[r2SCAN+rVV10] tetragonal Nd₃S₄ (I4̄2d) (remark: 4f moments left out): net magnetization = 0.00 μB per atom
[r2SCAN+rVV10] CdBi4 (R-3m): net magnetization = 0.00 μB per atom
[r2SCAN+U] tetragonal Cu₂CdO₄ (I4₁/amd): net magnetization = 0.00 μB per atom
[r2SCAN] trigonal CaV₂O₆ (P3̄): net magnetization = 0.00 μB per atom
[r2SCAN+rVV10] rhombohedral Li₂MgGe₂Te₂Se₂ (R3̄m): net magnetization = 0.00 μB per atom
[r2SCAN] PtGe2 (Pnnm): net magnetization = 0.00 μB per atom
[r2SCAN] orthorhombic Mg₂HfB₆ (Cmmm): net magnetization = 0.00 μB per atom
[r2SCAN+rVV10] tetragonal CdGa₂SnSb₄ (I4̄): net magnetization = 0.00 μB per atom
[r2SCAN+rVV10] orthorhombic Li₂H (Pbcn): net magnetization = 0.00 μB per atom
[r2SCAN] monoclinic Ba₃TaNb₅Si₄O₂₆ (Cm): net magnetization = 0.00 μB per atom
[r2SCAN] Pb3GeO4 (I-43m): net magnetization = 0.00 μB per atom
[r2SCAN+rVV10] trigonal ZnBe₂Se₃ (P3m1): net magnetization = 0.00 μB per atom